nitrogen substituting for oxygen in amorphous indium gallium zinc oxide (In:Ga:Zn = 2:1:3) (at an O site originally bonded to In at 2.05 Å, Zn at 2.16 Å, In at 2.28 Å, In at 2.29 Å, Fermi level at the conduction band minimum, against ½N2 and ½O2) was studied in DD-PBE0 (remark: a learned potential made the glass; not checked against measurements, and a related check on crystals missed; a single hole may be bound too weakly; one site in one model), where its E_form, charge state 0 equals 4.82 eV.

CHCHCCCH* on Co/Si-terminated CoSi(100) with Si* preadsorbed at 16.2 nm⁻² (slab cell with a surface area of 1.17 nm²) was studied in rev-vdW-DF2 (remark: this method missed its lab check on clean surfaces; the surface itself rearranges; the layer rearranges into a lower form than its reference; an adsorbed state may be short-lived; the layer is metastable), where its formation energy with CH4(g) and H2(g) as reference states equals 6.29 eV and its shift in adsorption energy vs. the clean surface (positive if weaker) equals 0.08 eV.

Within HISS, H interstitial near the amorphous SiO2/amorphous InGaZnO4 interface (depth 1.5 Å from interface 1 into amorphous SiO2, bonded to 1 O (charge +1), to 1 In + 1 Zn (charge -1), E_F at VBM(a-InGaZnO4), relative to gas-phase H2 molecules) (remark: one site in one model; not checked against measurements) is found to have an E_form(q = +1) of -4.56 eV.

Within optB88-vdW//rev-vdW-DF2, Mo(C6H6) on the (110) surface of molybdenum precovered with 4.5 CN species per nm² (slab cell with a surface area of 1.12 nm²) (remark: the same calculation in rev-vdW-DF2 missed its lab check on clean surfaces; the layer rearranges into a higher form than its reference, and a lower one may exist) is found to have a formation energy relative to Mo(s), CH4(g) and H2(g) of 4.56 eV.

Within DD-PBE0, interstitial O in non-crystalline In-Zn oxide of metal ratio In:Zn = 1:2 (at a site where it rests at charge 0 as a peroxide ion, with O bonded to Zn at 1.94 Å, In at 2.29 Å, In at 2.55 Å, and O bonded to Zn at 1.99 Å, In at 2.18 Å, Fermi level at the conduction band minimum, against ½O2) (remark: a learned potential made the glass; not checked against measurements, and a related check on crystals missed; one site in one model) is found to have an E_form, charge state 0 of 0.97 eV and an E_form, charge state -2 of -1.92 eV.

N on O's site in amorphous Ga-Zn oxide (Ga:Zn = 1:5) (at an O site originally bonded to Ga at 1.82 Å, Ga at 1.84 Å, Zn at 1.98 Å, Fermi level at the conduction band minimum, against ½N2 and ½O2) was studied in HISS (remark: a learned potential made the glass; not checked against measurements, and a related check on crystals missed; a single hole may be bound too weakly; one site in one model), where its E_form, charge state 0 equals 4.81 eV.

CHCHCHC* on Ni(111) was studied in optB88-vdW//rev-vdW-DF2 (remark: the same calculation in rev-vdW-DF2 missed its lab check), where its formation energy with CH4(g) and H2(g) as reference states equals 4.44 eV.

F_i in a-In2O3 (averaged over sites, Fermi level at E_C, chemical potential from ½F2) was studied in HSE06 (relaxed in HSE06) (remark: a learned potential made the glass; not checked against measurements), where its E_form, charge state -1 equals -2.77 eV.

Within rev-vdW-DF2, NiF adsorbed on Ni-terminated δ-Ni2Si(100) (axes b < a < c) (remark: this method missed its lab check) is found to have a formation energy relative to Ni(s), HF(g) and H2(g) of -0.16 eV.

an O vacancy near the interface of Al2O3 on 4H-SiC(0001) (3.1 Å into the amorphous Al2O3 from interface 2, the C face, (000-1), of 4H-SiC against Al2O3, at a site bonded to 3 Al, Fermi level at the VBM of 4H-SiC, against O2 molecules) was studied in HSE06 hybrid DFT (remark: one site in one model; a lower structure may be missing; not checked against measurements), where its E_form(q = +2) equals 2.90 eV.

CH2C(CH)O* on Ru(0001) was studied in r2SCAN+rVV10//rev-vdW-DF2 (remark: the same calculation in rev-vdW-DF2 missed its lab check), where its E_f [CH4(g)/H2O(g)/H2(g) reference] equals 3.00 eV.

CH2CC on Al-terminated θ-CuAl2(001) was studied in optB88-vdW//rev-vdW-DF2 (remark: the same calculation in rev-vdW-DF2 missed its lab check; the surface itself rearranges), where its formation energy with CH4(g) and H2(g) as reference states equals 3.56 eV.

Within rev-vdW-DF2, surface-bound CH2CC on aluminum-terminated RuAl(100) (remark: this method missed its lab check) is found to have a formation energy with CH4(g) and H2(g) as reference states of 4.22 eV.

Within r2SCAN+rVV10//rev-vdW-DF2, W((CH3)3CN)2(N(CH3)2) adsorbed on Si-terminated tetragonal WSi2(112) (remark: the same calculation in rev-vdW-DF2 missed its lab check) is found to have a formation energy taking W(s), CH4(g), NH3(g) and H2(g) as the reference states of 6.10 eV.

Within r2SCAN+rVV10//rev-vdW-DF2, Hf(NH2)Br adsorbed on Hf/N-terminated HfN(100) (remark: the same calculation in rev-vdW-DF2 missed its lab check; the program warned about an electronic state) is found to have a formation energy taking Hf(s), HBr(g), NH3(g) and H2(g) as the reference states of -3.83 eV.

amorphous InGaZnO4 (quenching rate = 270 K/ps) with one O atom replaced by F (O site with d(O–Ga) = 1.90 Å, d(O–Zn) = 1.98, 2.05 Å and d(O–In) = 2.19 Å in the defect-free cell, ε_F at CBM, μ = ½E(F2) and ½E(O2)) was studied in HSE06 hybrid DFT (remark: a learned potential made the glass; not checked against measurements; one site in one model), where its E_form, charge state +1 equals -0.75 eV.

Within DD-PBE0, O interstitial in amorphous In-Ga-Zn-O (In:Ga:Zn = 1:1:4) (at a site where it rests at charge 0 as a peroxide ion, with O bonded to Zn at 2.03 Å, Zn at 2.10 Å, Zn at 2.11 Å, and O bonded to Zn at 1.96 Å, In at 2.26 Å, Fermi level at the conduction band minimum, against ½O2) (remark: a learned potential made the glass; not checked against measurements, and a related check on crystals missed; one site in one model) is found to have an E_form, charge state 0 of 0.67 eV and an E_form, charge state -2 of -1.55 eV.

Within r2SCAN meta-GGA, O interstitial in amorphous In-Ga-Zn-O (In:Ga:Zn = 10:1:1) (Fermi energy at the conduction band edge, ½O2 reference, site relaxing to an O–O peroxide dimer in the 0 charge state, with Ga at 1.87 Å and In at 2.24 Å on one end, two In at 2.21 and 2.30 Å on the other) (remark: a learned potential made the glass; not checked against measurements, and a related check on crystals missed; one site in one model) is found to have an E_form, charge state 0 of 0.73 eV and an E_form, charge state -2 of 0.34 eV.

one extra H2O molecule (intact or dissociated into two OH groups) in amorphous In-Ga-Zn-O (In:Ga:Zn = 3:1:1) (at a site beside a void where it rests at charge 0 as two hydroxyls, with O bonded to Zn at 2.05 Å, In at 2.10 Å, In at 2.53 Å, and O bonded to In at 2.19 Å, In at 2.22 Å, In at 2.33 Å, Fermi level at the conduction band minimum, against water vapour) was studied in HISS (remark: a learned potential made the glass; not checked against measurements, and a related check on crystals missed; without dispersion; one site in one model), where its E_form, charge state 0 equals -0.84 eV.

the self-trapped-hole peroxide state (q = +2) in a-In-Ga-Zn-O with In:Ga:Zn = 1:3:2 (within a few Å of an O site at E_V, initially d(O–Ga) = 1.84, 1.86 Å and d(O–Zn) = 1.97 Å, E_F = E_C, vs. defect-free film) was studied in HSE06 hybrid DFT (remark: a learned potential made the glass; not checked against measurements, and a related check on crystals missed; one site in one model), where its E_form, charge state +2 equals 4.07 eV.

Within optB88-vdW//rev-vdW-DF2, SiCl2F adsorbed on Si-terminated PtSi(011) (axes b < a < c) (remark: the same calculation in rev-vdW-DF2 missed its lab check) is found to have a formation energy relative to HF(g), SiH4(g), HCl(g) and H2(g) of -4.01 eV.

CH2C(O)N* on Cu(111) was studied in r2SCAN+rVV10//rev-vdW-DF2 (remark: the same calculation in rev-vdW-DF2 missed its lab check), where its formation energy relative to CH4(g), NH3(g), H2O(g) and H2(g) equals 4.23 eV.

Within HSE06 (relaxed in HSE06), Cl on O's site in amorphous In-Ga-Zn oxide (In:Ga:Zn = 1:4:1) (at an O site originally bonded to Ga at 1.88 Å, Ga at 1.89 Å, Ga at 2.00 Å, Fermi level at the conduction band minimum, against ½Cl2 and ½O2) (remark: a learned potential made the glass; not checked against measurements; one site in one model; may include the glass's own relaxation; the ion has left its site, so it's more like an interstitial near a neutral vacancy; includes a lasting rearrangement of the glass) is found to have an E_form, charge state -1 of 3.15 eV.

Within r2SCAN+rVV10//rev-vdW-DF2, Rh(cyclo[CH2CH2CHCHCH2CHCHCH])(EtCp) adsorbed on Rh(211) (remark: the same calculation in rev-vdW-DF2 missed its lab check; some starts fell apart, so it may be short-lived; the slab's lower magnetic state isn't used) is found to have a formation energy relative to Rh(s), CH4(g) and H2(g) of 12.50 eV.

SiCl2CH3 on (010)-oriented ScSi with a mixed Sc/Si terminating layer (crystal axes chosen so that c < a < b) was studied in optB88-vdW//rev-vdW-DF2 (remark: the same calculation in rev-vdW-DF2 missed its lab check; the program warned about an electronic state; some starts fell apart, so it may be short-lived), where its formation energy relative to CH4(g), SiH4(g), HCl(g) and H2(g) equals -3.62 eV.

Within HISS, nitrogen substituting for oxygen in amorphous indium gallium zinc oxide (In:Ga:Zn = 2:1:2) (O site, d(O–Zn) = 2.03, 2.08 Å and d(O–In) = 2.11, 2.25 Å in the defect-free cell, E_F = E_CBM, chemical potentials from ½N2 and ½O2) (remark: a learned potential made the glass; not checked against measurements, and a related check on crystals missed; one site in one model) is found to have an E_form, charge state +1 of 6.07 eV and an E_form, charge state -1 of 3.73 eV.

Within optB88-vdW//rev-vdW-DF2, SiH3SiHSiH3 adsorbed on Si-terminated TiSi(210) (axes b < c < a) (remark: the same calculation in rev-vdW-DF2 missed its lab check) is found to have a formation energy with SiH4(g) and H2(g) as reference states of -1.88 eV.

a Si vacancy near the interface of SiO2 on 4H-SiC(11-20) (0.7 Å into the 4H-SiC from interface 2, at a site bonded to 3 C + 1 O, Fermi level at the VBM of 4H-SiC, against Si) was studied in HISS (remark: one site in one model; the defect moves or rebonds away from this site; probably a metastable form; not checked against measurements), where its E_form(q = -1) equals 7.55 eV.

the O2 interstitial in amorphous In-Ga oxide with a cation ratio of In:Ga = 3:1 (at a site beside a void where it rests at charge 0 as a triplet O2 molecule, with O bonded to In at 2.64 Å, and O bonded to In at 2.51 Å, In at 2.51 Å, Fermi level at the conduction band minimum, against O2 gas) was studied in HISS (remark: a learned potential made the glass; not checked against measurements, and a related check on crystals missed; without dispersion; one site in one model), where its E_form, charge state 0 equals 1.43 eV.

Sc(MeCp) adsorbed on Al/Sc-terminated Al3Sc(111) was studied in r2SCAN+rVV10//rev-vdW-DF2 (remark: the same calculation in rev-vdW-DF2 missed its lab check), where its formation energy relative to Sc(s), CH4(g) and H2(g) equals 4.53 eV.

SiH3SiH2 adsorbed on Si-terminated C54-TiSi2(111) precovered with 4.4 CH3CH(CH3)O per nm² (1.36 nm² cell) was studied in r2SCAN+rVV10//rev-vdW-DF2 (remark: the same calculation in rev-vdW-DF2 missed its lab check on clean surfaces; the surface itself rearranges; the layer rearranges into a higher form than its reference, and a lower one may exist; an adsorbed state may be short-lived; the layer has a lower arrangement that the search missed; the search may have missed a lower arrangement of the layer), where its formation energy with SiH4(g) and H2(g) as reference states equals 0.81 eV and its shift in adsorption energy vs. the clean surface (positive if weaker) equals 1.34 eV.

N on O's site in amorphous In-Ga-Zn oxide (In:Ga:Zn = 1:2:1) (at an O site originally bonded to Ga at 1.95 Å, Ga at 1.98 Å, Zn at 2.03 Å, In at 2.16 Å, Fermi level at the conduction band minimum, against ½N2 and ½O2) was studied in DD-PBE0 (remark: a learned potential made the glass; not checked against measurements, and a related check on crystals missed; a single hole may be bound too weakly; one site in one model), where its E_form, charge state 0 equals 4.88 eV.